When HCOOH adsorbed on Ir(211) precovered with 1.6 (MeCp) per nm² (1.82 nm² cell) is calculated with rev-vdW-DF2 (remark: this method missed its lab check on clean surfaces; the clean surface's cell may differ in width), the E_ads − E_ads(clean surface), positive if weaker is 0.03 eV.